compound, symmetry, case, method, lattice parameter a [Å], b-axis length [Å], unit-cell parameter c [Å], "doped-site bond distance d_avg, averaged over the 6 nearest neighbours [Å]", ΔV/V (per-atom volumes) [%]
MgZnSn4O10, Amm2, "In substituting for Sn (site 1 of 2), 1 in 12", GGA-PBE, 10.32, 4.016, 10.50, 2.189, 0.331